[DFT-r2SCAN] CdPdLa (P-62m): total magnetic moment per atom = 0.00 μB per atom
[DFT-r2SCAN] cinnabar-type HgTe: total magnetic moment per atom = 0.00 μB per atom
[DFT-r2SCAN] ScZrN2 (P4/mmm): total magnetic moment per atom = 0.00 μB per atom
[r2SCAN+rVV10] RbCl3 (Pa-3): total magnetic moment per atom = 0.00 μB per atom
[DFT-HSE06] CdLiO (R-3m): total magnetic moment per atom = 0.00 μB per atom
[r2SCAN+rVV10] Sn2As2Te5 (P-3m1): total magnetic moment per atom = 0.00 μB per atom
[r2SCAN+rVV10] TaNCl2 (Imm2): total magnetic moment per atom = 0.00 μB per atom
[DFT-r2SCAN] antifluorite Be2B (Fm-3m): total magnetic moment per atom = 0.00 μB per atom
[DFT-PBE] NaCdAs (Pnma): total magnetic moment per atom = 0.00 μB per atom
[DFT-r2SCAN] GaRu2Pa (P4/mmm): total magnetic moment per atom = 0.00 μB per atom
[DFT-PBE] RbKPdTe2 (Cmc21): total magnetic moment per atom = 0.00 μB per atom
[DFT-r2SCAN] CaPtSi3 (I4mm): total magnetic moment per atom = 0.00 μB per atom
[DFT-r2SCAN] Pb2Hg2AuNa3 (C2/m): total magnetic moment per atom = 0.00 μB per atom
[r2SCAN+rVV10] SnTl4Te3 (I4/mcm): total magnetic moment per atom = 0.00 μB per atom
[DFT-r2SCAN] IrTi3C2 (P6_3/mmc): total magnetic moment per atom = 0.00 μB per atom
[DFT-r2SCAN] MnRu (Pm-3m): total magnetic moment per atom = 1.57 μB per atom